DFT results

Formula  Symmetry  Case  Theory  Result  experiment
CoZrCaSi  P4/nmm  -  r2SCAN, from the elastic constants  polycrystalline P-wave velocity VP 4.85 km/s; S-wave velocity VS of the polycrystalline aggregate 3.02 km/s; Debye temperature θD calculated from elastic constants 343 K  -
triniobium octachloride  P3m1  -  r2SCAN+rVV10  volumetric mass density 3.82 g/cm^3; ΔE vs. competing phases -43 meV per atom; E_coh per atom 4.45 eV atom⁻¹  Nb3Cl8 (hexagonal, P-3m1): density 3.87 g/cm³ (X-ray density)
ReTa₃S₆  P6₃22  compare: mixture  DFT (LDA)  calculated Kohn–Sham gap in the local-density approximation (LDA) 0.00 eV  -
Eu₂H₃Br  P3̄m1  -  DFT-r2SCAN  modulus of rigidity (G) 26 GPa; modulus of elasticity in tension 66 GPa  -
SnNiMn  F4̄3m  compare: mixture  DFT-PBEsol  PBEsol equilibrium volume 16.13 Å^3/atom; PBEsol formation enthalpy ΔHf at 0 K -0.015 eV atom⁻¹; largest magnetic moment on any atom in GGA-PBEsol 3.16 μB  -
Sn₄AuCs₅  P2₁  -  DFT-r2SCAN  magnetic moment per atom 0.00 μB per atom  -
KOsNBr4  P4/nmm  -  DFT-PBE  volumetric mass density 3.49 g/cm^3; ΔE vs. competing phases 66 meV per atom; E_coh per atom 3.40 eV atom⁻¹  -
SiNF  Pca2₁  -  DFT-HSE06  calculated bandgap 7.30 eV  -
TiRhLiO₄  Pmc2₁  -  DFT-r2SCAN  formation energy from the elements -2.25 eV atom⁻¹  -
alpha-RbAlF4  P4/mbm  -  DFT-PBE  formation energy from the elements -3.33 eV atom⁻¹  -
SrB₂C₂  P4/mbm  -  DFT-r2SCAN  volumetric mass density 3.72 g/cm^3; ΔE vs. competing phases 12 meV per atom; total density of states (TDOS) at EF 0.076 per eV per atom  -
Cs2RuH5  C2/m  -  DFT-r2SCAN  magnetic moment per atom 0.00 μB per atom  -
ReTaGe  Ima2  compare: mixture  DFT-PBE  volume per atom (PBE) 15.88 Å^3/atom; ΔEf (PBE) -0.171 eV atom⁻¹  -
GaNiY₆Ge  Immm  -  DFT-r2SCAN  magnetic moment per atom 0.00 μB per atom  -
Pd₂Nb  Immm  -  DFT-r2SCAN  volume per atom 15.6 Å^3/atom  -
Al₂AcSi₂  I4/mmm  -  DFT-r2SCAN  modulus of rigidity (G) 27 GPa; modulus of elasticity in tension 71 GPa  -
Pt₂CaNaP₂  Pmc2₁  -  DFT-r2SCAN  magnetic moment per atom 0.00 μB per atom  -
SnKAs  P6₃mc  -  vdW-DF3-opt2  formation energy from the elements -0.44 eV atom⁻¹  -
FeMnCsTe₃  C2/m  -  r2SCAN+rVV10  magnetic moment per atom 0.00 μB per atom  -
MgCsP  P4/nmm  -  DFT-PBE  magnetic moment per atom 0.00 μB per atom  -
Li₃CuO₆  C2/m  -  DFT-PBE  maximum local moment m_max 0.33 μB; spontaneous magnetization 0.00 T; Fermi-level spin polarization magnitude 0.0 %; FM stabilisation energy against the most favourable competing order -3 meV per magnetic atom  -
Cs2Pt3S4  Fmmm  -  HSEsol  calculated smallest direct band-gap energy Eg,dir 2.79 eV; calculated SOC-corrected band gap 2.59 eV; volumetric mass density 6.82 g/cm^3; ΔE vs. competing phases -40 meV per atom  -
Ca2ScAlO5  Ima2  -  DFT-r2SCAN  volume per atom 12.7 Å^3/atom  -
PtBiBr  P2₁3  -  r2SCAN+rVV10  formation energy from the elements -0.14 eV atom⁻¹  -